{"formula": "HCl-modified Si(100) (1.7 HCl nm⁻² added to the bare p(2×2) buckled-dimer surface)", "case": "recoil ejection of H from the surface, H bonded to 1 surface Si atom and 0.51 Å lower than the highest atom, initial velocity along the outward normal, 1.18 nm² supercell, T = 0 K", "xc": "DFT (r2SCAN)", "remark": "this method missed its lab check on differences between elements' cohesive energies", "frozen-geometry removal energy E_rem of neutral H [eV]": 3.50}
{"formula": "OH-terminated α-Al₂O₃(0001) with 15.3 bridging OH nm⁻²", "case": "band of the O-H stretch of weakly hydrogen-bonded OH bonded to two Al (one mode per cell) at the reacting site before the step O-MoCl4* + H2O → O-MoCl3(OH)* + HCl (earlier: MoCl5 binds at O-H and loses Cl as HCl), simulation cell of 1.4 nm²", "xc": "r2SCAN+rVV10", "average length of the stretching bonds [Å]": 0.963, "longitudinal interatomic force constant (Cartesian IFC) of the bond [eV/Å²]": 47.9, "H···Cl hydrogen bond distance [Å]": 2.37}
{"formula": "a-GeS₂", "case": "one HCl molecule, static geometry at the minimum-energy site of one simulation cell, centre 3.56 Å from the closest atom of the guest-free glass, closest contact H···S = 2.33 Å", "xc": "r2SCAN+rVV10", "remark": "a learned potential made the glass; for the intact gas, which may also react with the glass", "highest harmonic vibrational wavenumber of the guest in the rigid glass [cm⁻¹]": 2570, "2nd highest harmonic vibrational wavenumber of the guest in the rigid glass [cm⁻¹]": 410, "harmonic wavenumber ν̃ of the 3rd highest guest mode in a rigid glass matrix [cm⁻¹]": 380, "rigid-host harmonic frequency ω of guest mode 4 (in descending order of frequency) [cm⁻¹]": 70, "rigid-host harmonic frequency ω of guest mode 5 (in descending order of frequency) [cm⁻¹]": 30}
{"formula": "Sn at the Σ7 (321)[-111] symmetric tilt grain boundary in fcc Rh", "case": "one solute atom per 0.81 nm²", "xc": "RPBE", "remark": "the same calculation in r2SCAN missed its lab check", "energy change on moving the solute from a substitutional site in bulk Rh to the most stable segregation site [eV]": -0.30}
{"formula": "TaN", "sg": "P-6m2", "case": "Li on Ta's site, rich limits set by the pure elements or spontaneous vacancies, ignoring other compounds", "xc": "PBEsol on r2SCAN geometries", "remark": "not checked against measurements; a structure wasn't relaxed in its final electronic state", "dissolution energy of Li from bulk Li (Ta-rich) [eV]": 2.30, "dissolution energy of Li from bulk Li (N-rich) [eV]": -0.36}
{"formula": "the intermediate in the aqueous cleavage of the Si-C bond of Si(OSiH3)2(OH)-CH3 (a cluster model of a low-k organosilicate) by HF with H3O⁺", "case": "3 further explicit waters, etchant at 1 mol/L, its parts already together, associative path; at this point: adduct", "xc": "B3LYP-D4/C-PCM", "Si-C bond distance (bond to the leaving group) [Å]": 1.856, "d(Si–F) of the new bond [Å]": 1.714, "angle between the newly formed bond and the leaving-group bond [°]": 97}
{"formula": "amorphous oxide of Ga and Zn in the atomic ratio 2:1", "case": "O atom (bonded to 2 Ga and 1 Zn; 3.02 Å from the defect) at interstitial H (charge +1; as a hydroxyl; nearest metals Ga at 2.3 Å, Zn at 2.5 Å, Zn at 2.5 Å, Ga at 2.9 Å and Ga at 3.1 Å)", "xc": "HSE06 on r2SCAN geometries", "remark": "such values missed their lab check; a learned potential made the glass", "oxygen-17 quadrupolar coupling C_Q [MHz]": 5.44}
{"formula": "low quartz (silicon(IV) oxide)", "case": "C_O-S_O, lowest-energy configuration for each charge state", "xc": "hybrid DFT (HSE06)", "remark": "not checked against measurements", "relaxation volume (charge state +1, electron reservoir at the VBM) [Å³]": -1.0, "relaxation volume for q = +1, E_F at the CBM [Å³]": 15.9}
{"formula": "fluorinated rutile SnO2(110), with 9.3 F per nm²", "case": "reaction Sn* + 4 F* + 2 Zn(C2H5)2(g) → Sn vacancy + SnF2(C2H5)2(g) + 2 ZnF(C2H5)(g) at a top Sn atom (originally bonded to 5 O and 1 F), 1.29 nm² cell", "xc": "RPBE//r2SCAN+rVV10", "remark": "r2SCAN+rVV10 missed its lab check on which materials etch; sensitive to the slab's thickness", "total reaction energy per atom removed [eV]": 1.20}
{"formula": "GaAl3P4", "sg": "P-43m", "case": "Ge on Ga's site, an ordered alloy", "xc": "hybrid DFT (HSE06)", "minimum Ge–P interatomic distance in charge state 0 [Å]": 2.40, "off-centre displacement of the Ge atom at charge 0 [Å]": 0.00}
{"formula": "wurtzite aluminium nitride", "case": "Si_Al-Si_Al, charge 0, atom: Si with 3 N at 1.79 to 1.80 Å and 2 Al at 2.40 to 2.41 Å, part of the defect", "xc": "r2SCAN ΔSCF", "remark": "such values missed their lab check; the frozen core may make Si's shifts 10 to 20% too large", "Si 2p binding energy minus that of silicon substituting for aluminum in charge state +1 [eV]": -2.47, "initial-state Si 2p binding-energy shift with respect to the Si_Al defect with charge +1 [eV]": -2.13, "final-state contribution to the Si 2p core-level shift relative to Si on the Al site in charge state +1 [eV]": -0.34}
{"formula": "lattice diffusion of O in Ru", "xc": "DFT (r2SCAN)", "remark": "this method missed its lab check", "E_m of interstitial O [eV]": 1.13}